HSE06 predicts that AlCu2InSe4 in #82 (+1.5% biaxial strain in (001), no Poisson relaxation) has a calculated band gap of 1.40 eV.
HSE06 gives CrO3Zn in #148 a magnetic moment of 0.40 μB/atom.
r2SCAN gives Mg5Zn in P-6m2 a volume of 21.1 Å³/atom.
HSE06 gives CuInMgY in #216 (remark: doubtful: it includes the strain energy of another functional's geometry) a formation energy of -0.34 eV/atom.